First-principles data

a C vacancy with added 4 H near the interface of nitrided SiO2 on the polar faces of 4H-SiC (depth 3.8 Å into 4H-SiC measured from interface 1, the (0001) Si face of 4H-SiC facing nitrided SiO2) was studied in TASK (remark: one site in one model; shallow levels aren't counted), where its trap charge state in equilibrium with EF at Ev of 4H-SiC equals 2 e and its q(EF = EC), 4H-SiC equals 0.00 e.

interstitial H near the interface of Al2O3 on 4H-SiC(0001) (2.5 Å into the 4H-SiC from interface 2, the C face, (000-1), of 4H-SiC against Al2O3, bonded to 1 C + 1 Si at charge +1, bonded to 1 C at charge -1) was studied in DFT-HSE06 (remark: one site in one model; shallow levels aren't counted), where its trap charge state in equilibrium with EF at Ev of 4H-SiC equals 1 e and its q(EF = EC), 4H-SiC equals -1 e.